{"compound": "orthorhombic Pd2Sn", "method": "r2SCAN", "ΔEf [eV per atom]": -0.53}
{"compound": "AsCuGeHf", "space_group": "P4/nmm, tetragonal", "method": "r2SCAN", "ΔEf [eV per atom]": -0.57}
{"compound": "HfNi2Ir", "space_group": "P4/mmm", "method": "r2SCAN", "ΔEf [eV per atom]": -0.62}
{"compound": "Cr2O6U", "space_group": "P-31m, trigonal", "method": "r2SCAN+rVV10", "ΔEf [eV per atom]": -2.86}
{"compound": "Nb3AlC2", "space_group": "P63/mmc", "method": "LDA", "ΔEf [eV per atom]": -0.63}
{"compound": "Ba3ZnB5O10(PO4)", "space_group": "Pmn21", "method": "r2SCAN+rVV10", "ΔEf [eV per atom]": -2.87}
{"compound": "Al5Ba", "space_group": "P6/mmm, hexagonal", "method": "PBEsol", "ΔEf [eV per atom]": -0.16}
{"compound": "Ba3MgSn3", "space_group": "C2/m", "method": "r2SCAN+rVV10", "ΔEf [eV per atom]": -0.77}